compound	symmetry	method	result	expt.
Pd2InAl	P21	DFT (r2SCAN)	mean atomic volume 16.2 Å³/atom	-
Li3 Pa4 S12 Tl1	#204	DFT (r2SCAN)	Pa-site field-gradient asymmetry parameter 0.00; Vzz(S) 0.62 ×10²¹ V/m²; S-site field-gradient asymmetry parameter 0.22; S NQCC (absolute value) 1.04 MHz; highest S NQR frequency 0.522 MHz	-
Ca1 Ni2 Zn3	#191	DFT (r2SCAN)	heat of formation -0.29 eV/atom	-
C₂₂H₂₀CoN₆O₁₀	#2	r2SCAN+rVV10	magnetisation μ0M 0.064 T	-
Mn4 Nb1 Ru1	#216	DFT (r2SCAN)	ε′(633 nm) 4.0; ε″(633 nm) 38	-
Al1 Rh1 Y4	#216	DFT (r2SCAN)	heat of formation -0.53 eV/atom	-
C₄H₄ON₂S	#2	r2SCAN+rVV10 shifted to the HSE06 gap	n(0) 1.90; ε∞ 3.60; optical constant n at 589 nm 1.97; long-wavelength birefringence 0.589; Δn(589 nm) 0.677; constringence 17	-
Au1 C2 S1 Zr4	#187	DFT (r2SCAN)	Fermi-level DOS projected onto Zr 4d orbitals (per eV per Zr atom) 0.66; Fermi-level DOS projected onto Au 5d orbitals (per eV per Au atom) 0.088; Fermi-level DOS projected onto C 2p orbitals (per eV per C atom) 0.10; Fermi-level DOS projected onto S 3p orbitals (per eV per S atom) 0.040	-
Ca1 O1 Sb1 Y1	#129	DFT (r2SCAN)	modulus of rigidity 36.4 GPa; Young modulus 93.5 GPa; Poisson's ratio 0.29; ρ 4.92 g/cm^3; bulk modulus B 71.7 GPa; universal anisotropy index (5G_V/GR + KV/KR − 6) 2.0	-
La1 Ni2 Sn2	#129	DFT (r2SCAN)	heat of formation -0.57 eV/atom	-
C₁₄H₂₀MnN₂O₁₄	#2	r2SCAN+U+rVV10	Mn NQCC (absolute value) 14.1 MHz; highest Mn NQR frequency 3.77 MHz	-
Cl3 La2 O1	#12	r2SCAN+rVV10	dNN(La–O) 2.37 Å; dNN(La–Cl) 2.85 Å	-
HfTiNi4	F-43m	DFT (r2SCAN)	bare Drude plasma energy 2.84 eV; lowest-energy plasmon 14.80 eV; localized surface plasmon resonance quality factor −ε1/ε2 at 633 nm 0.53; opaque-surface solar absorptance α_sol 33 %; T_lum (film thickness 10 nm) 20 %; average interband ε₂ between 800 and 2500 nm 60	-
YNi2Zn4	P42/mnm	DFT (r2SCAN)	absorption cross section per unit volume of a small sphere in water from 400 to 700 nm 16 μm²/μm³; absorption cross section per unit volume of a small sphere in water from 700 to 1350 nm 4.6 μm²/μm³	-
tetragonal SrCuO₂	-	DFT (r2SCAN)	Vzz(Sr) -6.26 ×10²¹ V/m²; Sr-site field-gradient asymmetry parameter 0.00; Sr NQCC (absolute value) 46.2 MHz; highest Sr NQR frequency 7.70 MHz; Vzz(Cu) -0.81 ×10²¹ V/m²; Cu-site field-gradient asymmetry parameter 0.00	-
Cl10 Mg1 O6 P4	#2	r2SCAN+rVV10	energy above hull (E_hull) 0.0 meV per atom; cohesive energy (E_coh) 3.85 eV/atom; ρ 2.13 g/cm^3	density 2.04 g/cm³ (single crystal, X-ray density, X-ray diffraction)
CsK2BS3	Pmmn	r2SCAN+rVV10	me*[001] 0.44 m_0; effective electron mass in the a direction 0.54 m_0; electron m* (∥ b) 0.64 m_0	-
As1 Bi1 Sn1 Sr2	#11	r2SCAN+rVV10	conduction-band density-of-states effective mass 0.22 m_0; conduction band effective density of states Nc at 300 K 2.6e+18 cm^-3; energy offset of the second conduction band from the first 0.87 eV; effective hole mass 1.1 m_0; hole density-of-states effective mass 1.2 m_0; NV (300 K) 3.1e+19 cm^-3	-
Ti7WN8	Fm-3m	DFT (r2SCAN)	mean atomic volume 9.5 Å³/atom	-
Mg2Pt5B	I4mm	DFT (r2SCAN)	average partial charge on magnesium by Bader partitioning 1.65 e; average partial charge on platinum by Bader partitioning -0.78 e; average partial charge on boron by Bader partitioning 0.58 e	-
YPSe4	P-1	r2SCAN+rVV10	Vzz(Y) -3.55 ×10²¹ V/m²; Y-site field-gradient asymmetry parameter 0.68; Vzz(P) -1.56 ×10²¹ V/m²; P-site field-gradient asymmetry parameter 0.42	-
Cr1 Fe2 Ni1	#119	DFT (r2SCAN)	ε′(633 nm) 3.7; ε″(633 nm) 34	-
Co3 Hf2 Zr1	#123	DFT (r2SCAN)	mean atomic volume 16.1 Å³/atom	-
Ag1 Ce2 O2 S2	#164	DFT (r2SCAN)	magnetisation μ0M 0.077 T; Fermi-level spin polarization 100 %	-
La4 Zn3	#166	DFT (r2SCAN)	CIE L* 81; a* value 0.00; colour coordinate b* -3; C* 3	-
Pt1 Rh1 Si4 Y2	#38	DFT (r2SCAN)	D(EF) with spin-orbit interaction 0.32 per eV per atom; E_coh (SOC) 5.66 eV/atom	-
Ge6 La3 Pd20	#225	DFT (r2SCAN)	heat of formation -0.68 eV/atom	-
Ga1 Ge2 Mg2 Y1	#26	DFT (r2SCAN)	Vzz(Y) 2.50 ×10²¹ V/m²; Y-site field-gradient asymmetry parameter 0.78; Vzz(Ga) 4.08 ×10²¹ V/m²; Ga-site field-gradient asymmetry parameter 0.22; Ga NQCC (absolute value) 16.9 MHz; highest Ga NQR frequency 8.50 MHz	-
Pd1 S4 Sn1	#12	r2SCAN+rVV10	C46 -7.1 GPa	-
La2Pt4Zn3Sn	P-4m2	DFT (r2SCAN)	CIE L* 77; a* value 1; colour coordinate b* 4; C* 5	-
Al3 Cl12 Y1	#151	r2SCAN+SOC	valence-band spin splitting 7 meV; VB spin-splitting coefficient α 0.06 eV Å; magnitude of the conduction-band spin splitting 0.00 meV	-
Cr1 Pd1 Ti2	#123	DFT (r2SCAN)	incompressibility 150 GPa	-